Simulation summary

With PBEsol+D3(BJ), we obtain for In2TeSe in R3m (remark: doubtful: the gap is so narrow that the bands may be inverted) a mean electron mass of 0.07 electron masses. Calculations on cubic spinel cadmium indate ((001) biaxial strain, ε = +0.8%) with AM05 yield a mean electron mass of 0.14 electron masses. With DFT-PBE, we obtain for CdHgIn2Al2O8 in Pm (-2.4% biaxial strain in the (001) plane) a mean electron mass of 0.19 electron masses. Calculations on hexagonal ZnPbS2 in #186 with DFT-PBE yield a mean electron mass of 0.32 electron masses. With DFT-PBE, we obtain for rhombohedral HfZn2GeO6 in #146 a mean electron mass of 0.30 electron masses. With DFT (LDA), we obtain for M'-yttrium tantalate in #13 ((010) biaxial strain, ε = +1%) (remark: doubtful: the result may have an error that comes from the set-up or the analysis) a mean electron mass of 1.74 electron masses. With DFT-r2SCAN, we obtain for tetragonal lithium scandate in #92 a mean electron mass of 0.62 electron masses. With DFT (LDA), we obtain for tetragonal Cs3BrI2 in #123 ((001) biaxial strain, ε = +1.5%) a mean electron mass of 0.28 electron masses. Calculations on tetragonal Al2BiLaO6 in #121 with DFT-PBE yield a mean electron mass of 0.30 electron masses. With PBEsol+U, we obtain for a free-standing 2D crystal of ZnH2O2 a mean electron mass of 0.58 electron masses. Calculations on monoclinic SnCoNa2O4 in #12 ((001) biaxial strain, ε = -2%) with r2SCAN+rVV10 (remark: doubtful) yield a mean electron mass of 0.70 electron masses. With GFN1-xTB (tight binding), we obtain for W2Mo2S5Se3 in Pm (+2.4% uniaxial strain along [100]) a mean electron mass of 0.80 electron masses.